DFT results

Within DFT-r2SCAN, the scandium manganese germanide ScMnGe in P-62m is found to have a gain of a non-collinear order over the lowest collinear one of 0.0 meV per magnetic atom, a gain of a non-collinear order with the crystal held of 0.0 meV per magnetic atom, a gain of a non-coplanar order over the lowest flat or collinear one of 0.0 meV per magnetic atom, a gain of the lowest order found, collinear or not, over the try's own of 0.0 meV per magnetic atom, a net moment per magnetic atom with spins free to turn of 0.00 μB and a magnetisation with spins free to turn of 0.00 T.
Within DFT-r2SCAN, the calcium iridium oxide Ca5Ir3O12 in P-62m is found to have a gain of a non-collinear order over the lowest collinear one of 0.0 meV per magnetic atom, a gain of a non-collinear order with the crystal held of 0.0 meV per magnetic atom, a gain of a non-coplanar order over the lowest flat or collinear one of 0.0 meV per magnetic atom, a gain of the lowest order found, collinear or not, over the try's own of 0.0 meV per magnetic atom, a net moment per magnetic atom with spins free to turn of 0.56 μB and a magnetisation with spins free to turn of 0.08 T.
Fe2TcAl in Fm-3m was studied in DFT-r2SCAN, where its gain of a non-collinear order over the lowest collinear one equals 2.6 meV per magnetic atom, its gain of a non-collinear order with the crystal held equals 6.5 meV per magnetic atom, its gain of a non-coplanar order over the lowest flat or collinear one equals 0.0 meV per magnetic atom, its gain of the lowest order found, collinear or not, over the try's own equals 2.6 meV per magnetic atom, its angle between the nearest spins that lie on no one line equals 69 ° and its net moment per magnetic atom with spins free to turn equals 0.00 μB.
Within DFT-r2SCAN, TiAuAl in P63/mmc is found to have a gain of a non-collinear order over the lowest collinear one of 0.0 meV per magnetic atom, a gain of a non-collinear order with the crystal held of 0.0 meV per magnetic atom, a gain of a non-coplanar order over the lowest flat or collinear one of 0.0 meV per magnetic atom, a gain of the lowest order found, collinear or not, over the try's own of 0.0 meV per magnetic atom, a net moment per magnetic atom with spins free to turn of 0.00 μB and a magnetisation with spins free to turn of 0.00 T.
Within DFT-r2SCAN, the manganese nickel silicide MnNiSi2 in P2_1 is found to have a gain of a non-collinear order over the lowest collinear one of 0.0 meV per magnetic atom, a gain of a non-collinear order with the crystal held of 0.0 meV per magnetic atom, a gain of a non-coplanar order over the lowest flat or collinear one of 0.0 meV per magnetic atom, a gain of the lowest order found, collinear or not, over the try's own of 0.0 meV per magnetic atom, a net moment per magnetic atom with spins free to turn of 0.00 μB and a magnetisation with spins free to turn of 0.00 T.
Within r²SCAN+U, the calcium vanadium oxide CaVO2 in R-3m is found to have a gain of a non-collinear order over the lowest collinear one of 6.8 meV per magnetic atom, a gain of a non-collinear order with the crystal held of 13.9 meV per magnetic atom, a gain of a non-coplanar order over the lowest flat or collinear one of 0.0 meV per magnetic atom, a gain of the lowest order found, collinear or not, over the try's own of 6.8 meV per magnetic atom, an angle between the nearest spins that lie on no one line of 120 ° and a net moment per magnetic atom with spins free to turn of 0.00 μB.
Within DFT-r2SCAN, MnNi2 in I41/amd is found to have a gain of a non-collinear order over the lowest collinear one of 4.8 meV per magnetic atom, a gain of a non-collinear order with the crystal held of 3.3 meV per magnetic atom, a gain of a non-coplanar order over the lowest flat or collinear one of 0.0 meV per magnetic atom, a gain of the lowest order found, collinear or not, over the try's own of 4.8 meV per magnetic atom, an angle between the nearest spins that lie on no one line of 119 ° and a net moment per magnetic atom with spins free to turn of 0.88 μB.
the Zr-Fe-Al compound Zr2Fe3Al in P6_3/mmc was studied in DFT-r2SCAN, where its gain of a non-collinear order over the lowest collinear one equals 0.0 meV per magnetic atom, its gain of a non-collinear order with the crystal held equals 0.0 meV per magnetic atom, its gain of a non-coplanar order over the lowest flat or collinear one equals 0.0 meV per magnetic atom, its gain of the lowest order found, collinear or not, over the try's own equals 0.0 meV per magnetic atom, its net moment per magnetic atom with spins free to turn equals 0.00 μB and its magnetisation with spins free to turn equals 0.00 T.
MnOs in P-6m2 was studied in DFT-r2SCAN, where its gain of a non-collinear order over the lowest collinear one equals 0.0 meV per magnetic atom, its gain of a non-collinear order with the crystal held equals 0.0 meV per magnetic atom, its gain of a non-coplanar order over the lowest flat or collinear one equals 0.0 meV per magnetic atom, its gain of the lowest order found, collinear or not, over the try's own equals 0.0 meV per magnetic atom, its net moment per magnetic atom with spins free to turn equals 0.00 μB and its magnetisation with spins free to turn equals 0.00 T.